[PBE] cubic BaO3Ti, (111) plane strained biaxially by +2%: reciprocal of the direction-averaged inverse hole effective mass = 1.209 m_0, energy relative to the unstrained structure = 10.79 meV/atom, mean biaxial stress (tension positive) = 6.726 GPa
[PBE+D3] O2Si (P6222, No. 180) (remark: doubtful): reciprocal of the direction-averaged inverse hole effective mass = 2.678 m_0
[LDA] BiSbSe3 (C2/m, No. 12): reciprocal of the direction-averaged inverse hole effective mass = 0.517 m_0
[PBEsol] ordered Ca0.5Sr0.5SnO3 (P4/mmm, No. 123) (remark: doubtful): reciprocal of the direction-averaged inverse hole effective mass = 0.988 m_0
[rev-vdW-DF2] H4Mg3O5 (P-3m1, No. 164), under uniaxial strain of +2% in the [1-100] direction, other dimensions fixed: reciprocal of the direction-averaged inverse hole effective mass = 1.353 m_0, energy relative to the unstrained structure = 1.556 meV/atom, stress along the uniaxial loading direction (positive for tension) = 3.531 GPa
[WC] 21R-SiC (R3m), +1.6% biaxial strain in the (10-10) plane: reciprocal of the direction-averaged inverse hole effective mass = 0.646 m_0 [experiment: unstrained SiC (alpha, wurtzite, P63mc): hole mass 1 m_e (300 K)]
[PBE] ordered Na0.5Li0.5NbO3 (R3, No. 146), strained +0.75% in shear between [0001] and [1-100]: reciprocal of the direction-averaged inverse hole effective mass = 2.948 m_0, energy relative to the unstrained structure = 0.065 meV/atom, shear stress σ_s = 0.221 GPa
[LDA] lithium vanadium niobium oxide (Li2VNbO6) (R3, No. 146): reciprocal of the direction-averaged inverse hole effective mass = 1.888 m_0
[PBE+D3] Janus SSeSn: reciprocal of the direction-averaged inverse hole effective mass = 0.661 m_0
[PBE] lanthanum yttrium aluminum oxide (La2YAl3O9) (Cmmm, No. 65): reciprocal of the direction-averaged inverse hole effective mass = 0.854 m_0
[GLLB-SC] indium tin oxide (In2Sn2O7) (Fd-3m, No. 227): reciprocal of the direction-averaged inverse hole effective mass = 0.834 m_0
[r2SCAN] Ge3N8Zr3 (R3, No. 146) (remark: doubtful): reciprocal of the direction-averaged inverse hole effective mass = 2.124 m_0
[r2SCAN] BGaP2 (P-4m2, No. 115): reciprocal of the direction-averaged inverse hole effective mass = 0.238 m_0
[PBEsol] alpha-quartz-type AsGaO4 (P3121, No. 152) (remark: doubtful): reciprocal of the direction-averaged inverse hole effective mass = 3.572 m_0
[LAK] Li5TaO5 (C2/m) (remark: doubtful): reciprocal of the direction-averaged inverse hole effective mass = 1.922 m_0
[rSCAN] ordered GeS0.25Se0.75 (Pm, No. 6), +3.6% (001) biaxial strain, out-of-plane dimension fixed: reciprocal of the direction-averaged inverse hole effective mass = 0.614 m_0
[PBE] SnGeO4 (P-421m): reciprocal of the direction-averaged inverse hole effective mass = 1.522 m_0
[r2SCAN+D3(BJ)] ordered In0.75Ga0.25Te (P3m1, No. 156), (0001) plane strained biaxially by -3%: reciprocal of the direction-averaged inverse hole effective mass = 0.262 m_0, energy relative to the unstrained structure = 15.24 meV/atom, mean biaxial stress (tension positive) = -2.436 GPa
[r2SCAN] CsNaF2 (R-3m), +1% biaxial strain in the (0001) plane (remark: doubtful): reciprocal of the direction-averaged inverse hole effective mass = 2.445 m_0
[PBE] ordered MoS0.5Se1.5, sheet: reciprocal of the direction-averaged inverse hole effective mass = 0.651 m_0
[revPBE] lead cadmium telluride (PbCdTe2) (R3m, No. 160): reciprocal of the direction-averaged inverse hole effective mass = 0.595 m_0
[PBEsol] strontium lanthanum tantalum oxide (Sr2LaTaO6) (R-3, No. 148) (remark: doubtful): reciprocal of the direction-averaged inverse hole effective mass = 3.013 m_0
[r2SCAN] Mg2InGa3O8 (R-3m), +1.6% biaxial strain in the (0001) plane, other dimensions held (remark: doubtful): reciprocal of the direction-averaged inverse hole effective mass = 1.611 m_0
[PBE+D3(BJ)] cadmium zinc sulfide (CdZn5S6) (P3m1, No. 156), under 1.5 GPa pressure: reciprocal of the direction-averaged inverse hole effective mass = 0.608 m_0